Computed values

Compound  System  Theory  Remark  Result
a free-standing (100) film of 8 cation layers cut from tetragonal (P42/nmc) ZrO2  indexed on a 3.6 × 3.6 × 5.2 Å cell, with 1 H2O taken up on each face per 37 Å² cell  r²SCAN+rVV10  not checked against measurements; it may have no barrier to the lower form; only metastable  effective coordination number in cation layer 1 (counted from the surface, mean of both faces) 5.8; effective coordination number in cation layer 2 (counted from the surface, mean of both faces) 6.9; effective coordination number in cation layer 3 (counted from the surface, mean of both faces) 6.4; effective coordination number in cation layer 4 (counted from the surface, mean of both faces) 6.55
Pca2_1 HfO₂ (101) slab in vacuum (8 cation layers)  polar axis along c, under +3% biaxial strain, 1 OH⁻ adsorbed on the positive surface and 1 H⁺ on the negative surface per 39 Å² cell  r²SCAN+rVV10  not checked against measurements  effective coordination number in cation layer 1 (counted from the polarization's positive face) 5.6; effective coordination number in cation layer 2 (counted from the polarization's positive face) 6.1; effective coordination number in cation layer 3 (counted from the polarization's positive face) 6.8; effective coordination number in cation layer 4 (counted from the polarization's positive face) 6.7; effective coordination number in cation layer 5 (counted from the polarization's positive face) 6.7; effective coordination number in cation layer 6 (counted from the polarization's positive face) 6.6
freestanding (1̄11)-oriented monoclinic Hf₀.₅Zr₀.₅O₂ (P21/c) thin film with a thickness of 5 cation layers  Hf and Zr on alternating planes, each surface covered with 3 HCl per 44 Å² cell  r²SCAN+rVV10  not checked against measurements  effective coordination number in cation layer 1 (counted from the surface, mean of both faces) 6.65; effective coordination number in cation layer 2 (counted from the surface, mean of both faces) 6.7; effective coordination number in cation layer 3 (counted from the surface, mean of both faces) 6.7
free-standing rutile (P42/mnm) TiO₂(001) slab with 10 cation layers  4 adsorbed NH₃ per face in a 2×2 cell (84 Å²)  r²SCAN+rVV10  not checked against measurements  effective coordination number in cation layer 1 (counted from the surface, mean of both faces) 4.4; effective coordination number in cation layer 2 (counted from the surface, mean of both faces) 5.1; effective coordination number in cation layer 3 (counted from the surface, mean of both faces) 5.45; effective coordination number in cation layer 4 (counted from the surface, mean of both faces) 5.6; effective coordination number in cation layer 5 (counted from the surface, mean of both faces) 5.6